DFT results

[DFT (LDA)] CaPtZnAl2 (I4mm), (100) face, 10.3 Å thick: work function = 3.8 eV
[hybrid DFT (HSE06)] HfNbWC3 (P3m1): average DOS within approximately ±0.4 eV of the Fermi level = 0.280 states/eV per atom
[hybrid DFT (HSE06)] NiV2S4 (C2/m), (010) face, 6.3 Å thick (remark: doubtful: it includes the strain energy of another functional's geometry): surface energy σ = 0.7 J/m2
[DFT (LDA)] monoclinic HfO2 (P21/c), As substituting for O (3-fold site), 1 in 16: net spin magnetization integrated over the cell = 1 Bohr magnetons, maximum spin magnetic moment on a single atom = 0.309 Bohr magnetons
[DFT (PBEsol)] ScMnRh2 (Fm-3m): average DOS within approximately ±0.2 eV of the Fermi level = 0.457 states/eV per atom, average band velocity magnitude at EF = 2.799 10⁵ m/s, near-EF spin polarization = 54.56 %, polycrystalline shear modulus in the Voigt-Reuss-Hill approximation = 73.02 GPa, VRH-averaged elastic modulus E = 192.0 GPa, C11 = 255.6 GPa
[DFT (r2SCAN)] Mg2SiO4 (Cmc2_1), Re atom occupying a Si lattice site, 1/6 substitution (remark: doubtful): substitution energy = 4.8 eV
[DFT (PBEsol)] PdRhSe3 (R-3), neutral Rh vacancy, 30-atom cell: average DOS within approximately ±0.4 eV of the Fermi level = 0.528 states/eV per atom
[r2SCAN+D3(BJ)-ATM] NaH4O2I (P-1), Se atom occupying an I lattice site, 1/6 substitution: substitution energy = 2.4 eV